First-principles data

Task: estimate the r2SCAN+rVV10+SOC result for a Te dopant on a P site in CaIrNiP<sub>2</sub> (I-4m2, #119) (sublattice concentration 1/10).
Answer: density of states within about 0.4 eV of the Fermi level 0.453 states/eV per atom

Q: What does r2SCAN+D3(BJ)+SOC give for a neutral Mg antisite on the Cu site in Ba<sub>4</sub>Mg<sub>2</sub>RhCu (P-6m2, #187) (32 atoms/cell)?
A: The density of states within about 0.4 eV of the Fermi level is 0.936 states/eV per atom.

Q: What does rev-vdW-DF2 give for Ge2Bi3SbTe8 (Pm)?
A: The formation energy is -0.17 eV/atom.

Q: What does DFT-r2SCAN give for a (10-10)-oriented surface of Sr<sub>5</sub>Mg (P-62m, #189) (film 6.1 angstroms in thickness)?
A: The work function is 2.61 eV.

Q: What does DFT (LDA) give for AuAg<sub>2</sub>S<sub>2</sub> (I4/mmm, #139)?
A: The density of states within about 0.2 eV of the Fermi level is 0.208 states/eV per atom.

Q: What does DFT-PBEsol give for a (0001)-oriented surface of Pd<sub>2</sub>Se<sub>3</sub> (R-3c, #167) (film 5.5 angstroms in thickness)?
A: The density of states within about 0.4 eV of the Fermi level is 0.934 states/eV per atom.

Q: What does PET-OMAD-S (machine-learned potential) give for a (10-10)-oriented surface of hexagonal close-packed Sn (film 11.7 angstroms in thickness)?
A: The surface energy is 0.32 J/m2.
When Sn (I41/amd) is measured, the mean surface energy is 0.685 J/m² (in Sn vapour, wire stretching).

Q: What does r2SCAN+SOC give for the (100) surface of CsK4H5 (C2/m) (11.7 Å film)?
A: The electron affinity is 0.88 eV.

Q: What does HISS give for the (100) surface of BaCoO3 (Cmcm) (8.5 Å film) (remark: doubtful)?
A: The theoretical band gap is 2.32 eV.

Task: estimate the r2SCAN+D3(BJ) result for a P dopant on a Se site (site 3 of 4) in WMo<sub>3</sub>Se<sub>8</sub> (P-6m2, #187) (doped with 12.5% phosphorus).
Answer: lattice constant a 3.301 Å, lattice constant c 25.64 Å, mean distance from the doped site to its 3 nearest neighbours 2.400 Å and change in volume per atom -1.576 %

Q: What does DFT-r2SCAN give for a (100) film of Sc5SiSe4 (about 9 Å thick ({310} on the underlying cubic axes), with S for the outermost Se)?
A: The density of states within about 0.2 eV of the Fermi level is 0.509 states/eV per atom.

Q: What does DFT-HSE06 give for a (110)-oriented surface of Hf<sub>3</sub>ZnO (Cmcm, #63) (film 6.4 angstroms in thickness)?
A: The work function is 3.55 eV.

Task: estimate the DFT-PBEsol result for a (101) slab of Zr<sub>3</sub>Fe<sub>2</sub>Au (film thickness ~9 Å, plane indexed on the ordered lattice, Mn replacing the outermost Fe atoms).
Answer: work function 3.79 eV

Q: What does DFT-PBEsol give for Cu<sub>6</sub>Pd<sub>2</sub>Sn<sub>3</sub> (C2/m, #12)?
A: The volume is 14.6 Å³/atom.

Q: What does DFT-HSE06 give for a (110)-oriented surface of Ti<sub>2</sub>CrZn (P4/mmm, #123) (film 6.5 angstroms in thickness)?
A: The density of states within about 0.2 eV of the Fermi level is 0.868 states/eV per atom.

Q: What does HSE06+D3(BJ) give for a neutral Se vacancy (site 3 of 5) in TaSn2SSe5 (Cm) (27-atom cell)?
A: The density of states within about 0.4 eV of the Fermi level is 0.240 states/eV per atom.

Task: estimate the rVV10 result for BiAsSe<sub>3</sub> (R3m, #160) (remark: doubtful: the gap is so narrow that the bands may be inverted).
Answer: electron effective mass 0.42 m_e

Task: estimate the PET-OMat-S (machine-learned potential) result for a Rb dopant on a K site in K<sub>2</sub>AuBr<sub>4</sub> (P4/mmm, #123) (sublattice concentration 1/8).
Answer: substitution energy -0.04 eV

Q: What does SevenNet-0+D3(BJ) (machine-learned potential) give for NbV<sub>3</sub>O<sub>10</sub> (P1, #1)?
A: The volume is 10.9 Å³/atom.

Task: estimate the DD-RSH-CAM result for Hf<sub>3</sub>Zr<sub>2</sub>S<sub>6</sub>Se<sub>4</sub> (P3m1, #156).
Answer: theoretical widest gap near the Fermi level 1.132 eV and theoretical gap between filled and empty levels 1.132 eV

Q: What does MS1 give for BaSrCa2Au4In4 (C2/m) (remark: doubtful: it includes the strain energy of another functional's geometry)?
A: The formation energy is -0.72 eV/atom.

Task: estimate the AM05 result for a Hf dopant on an Y site in LaYRu<sub>2</sub>Zn (Cm, #8) (sublattice concentration 1/6) (remark: doubtful: it includes the strain energy of another functional's geometry).
Answer: substitution energy 0.09 eV

Task: estimate the vdW-DF-C09 result for Cu2HfSe3 (P21/m).
Answer: electron effective mass 0.48 m_e

Task: estimate the DFT-HSE06 result for the (100) surface of LaRh2P2 (P4/nmm) (6.2 Å film) (remark: doubtful: it includes the strain energy of another functional's geometry).
Answer: surface energy 1.22 J/m2